{"formula": "low-density amorphous structure of InGaZnO4 at 4.75 grams per cubic centimetre", "case": "In atom (bonded to 4 O at 2.03 to 2.09 Å), undefected host, quenched structure no. 4", "xc": "LAK on r2SCAN geometries", "remark": "such values missed their lab check, which had only other elements; a learned potential made the glass", "¹¹⁵In quadrupolar coupling constant C_Q [MHz]": 167}